HSE06@PBE run on WTe2, ultrathin sheet, bilayer, parallel stacking, Te over W (remark: doubtful) finished: ionization energy = 4.71 eV
PBE+D3 run on Sb2SeTe2, sheet (remark: doubtful) finished: ionization energy = 4.71 eV
DFT-LDA run on WS2, ultrathin sheet, double layer, interlayer rotation 180°, S at the W top site finished: ionization energy = 5.50 eV
DFT (PBE) run on SnS2, ultrathin sheet, double layer, interlayer rotation 180°, S at the Sn top site finished: ionization energy = 6.74 eV
DFT-LDA run on GaSe, ultrathin sheet finished: ionization energy = 6.04 eV
vdW-DF-cx run on Bi2Se2Te, sheet finished: ionization energy = 5.99 eV
revPBE+D3(BJ) run on GaS, ultrathin sheet finished: ionization energy = 6.04 eV
RPBE+D3 run on Bi2Te2S, sheet finished: ionization energy = 5.36 eV